Calculated properties

crystal, case, method, remark, net Al growth per cycle at 100 °C [atoms/nm²], net Ni growth per cycle at 100 °C [atoms/nm²], net Al growth per cycle at 300 °C [atoms/nm²], net Ni growth per cycle at 300 °C [atoms/nm²], net Al growth per cycle at 400 °C [atoms/nm²], net Ni growth per cycle at 400 °C [atoms/nm²]
"thermal ALD of Ni2Al3 on Al-terminated Ni2Al3(10-11) from Ni(EtCp)2, then AlH3(N(CH3)3)", "doses: 10 Pa for 2 s then 100 Pa for 10 s, with 5 s purges", a mean-field microkinetic model on optB88-vdW//rev-vdW-DF2 (worse than guessing on published processes), "this model missed its lab check; the model has no sink for the precursor's carbon, so any that stays limits growth; the cycles deposit an excess of the co-reactant's metal, with solid Al4C3 favoured; the co-reactant alone keeps depositing its own metal", 3800, 0.00, 9.9e+06, 0.052, 1.1e+07, 0.050